DFT-r2SCAN predicts that LaPtSn$_2$ [Cmcm, orthorhombic] has a volume of 24.9 Å³ per atom. DFT-r2SCAN gives NbIr$_4$Zn$_3$ [P4/mmm, tetragonal] a permittivity at 633 nm (ε1) of 14 and a permittivity at 633 nm (ε2) of 20.